A neutral W-on-S antisite (site 1 of 3) in W2S3Se [P3m1] (24-atom cell) was studied in rev-vdW-DF2, where its mean outward NN displacement Δr around the defect equals -0.090 Å and its maximum host-atom displacement Δr_max equals 0.104 Å.

rock-salt YP [Fm-3m] was studied in GGA-PBE, where its Hill-averaged shear modulus GH equals 58.93 GPa, its VRH-averaged elastic modulus E equals 143.8 GPa, its c11 equals 199.8 GPa, its c12 equals 28.58 GPa, its c44 equals 45.72 GPa and its VRH Poisson's ratio equals 0.220.

Within rev-vdW-DF2, neutral antisite S on the W sublattice in ordered W0.5Mo0.5S0.5Te1.5 [P3m1] (24-atom supercell) is found to have a mean outward NN displacement Δr around the defect of 0.103 Å and a maximum host-atom displacement Δr_max of 0.159 Å.

orthorhombic MgGeN2 [Pna21] was studied in GGA-PBEsol, where its volume equals 12 Å3/atom.

Within PET-OMAD-S+D3(BJ) (machine-learned potential), an atomically thin sheet of Hf2ZrS3Se3 [Cm] (number of layers: 2) is found to have a cleavage energy Ecl of 0.7 J m⁻².

Within GGA-PBE, Sn substituting for Ti in Hf2TiCN2 [P-3m1] (1 in 4) (remark: doubtful) is found to have a ΔE_sub of 6.1 eV.

Within GGA-PBE, substitutional Hf (14-fold site) in Ti [Cmmm] (4.17% Hf-doped, under +3% (10-10) epitaxial strain) is found to have an a of 4.717 Å, a b of 7.831 Å, a unit cell dimension c of 2.916 Å, a mean distance between the dopant and its 14 nearest neighbours of 3.048 Å and a relative change in mean atomic volume of 0.681 %.

Within GGA-PBE, a substitutional vanadium impurity at the Si site (3-fold site) in Si2CGe [R3m] (1 out of 14) is found to have an a of 3.422 Å, a unit cell dimension c of 18.18 Å, a mean distance between the dopant and its 3 nearest neighbours of 2.204 Å and a relative change in mean atomic volume of 0.588 %.

A neutral Cd interstitial in CdO [F-43m] (32-atom cell, O-rich) was studied in revPBE (remark: doubtful: it includes the strain energy of another functional's geometry), where its energy of formation equals 4.8 eV.

Within HSE06, ordered PbHf0.5Ti0.5O3 [I4mm] is found to have a calculated largest spacing between adjacent energy levels near the Fermi level of 3.427 eV and a calculated energy of the lowest unoccupied state relative to the highest occupied state of 3.427 eV.

Within GGA-PBE, the (110) Ti2PdZn surface [P4mm] (t_film = 9.0 Å) is found to have a γ_surf of 1.6 J m⁻².

Within MACE-MPA-0+D3(BJ) (machine-learned potential), ScAlO3 [R3c] is found to have a c44 of 105.7 GPa and a VRH Poisson's ratio of 0.259.